At the RPBE//r2SCAN+rVV10 level, the removal of one surface atom as H2O(g) on SrO-terminated tetragonal SrTiO3(001), initially clean, with 9.9 HF nm⁻² adsorbed (A = 1.21 nm² per surface cell) (remark: not checked against measurements; a rebuilt layer, which a real surface needn't reach; an upper bound) shows a removal energy (at the easiest site found, with any ligands taken from the surface) of 0.25 eV.
According to r2SCAN+rVV10, the removal of one surface atom as GaH(g) on initially bare GaAs(110), after adsorbing 5.9 H per nm² (1.35 nm² cell) (remark: not checked against measurements; an upper bound) has a removal energy (at the easiest site found, with any ligands taken from the surface) of 3.86 eV.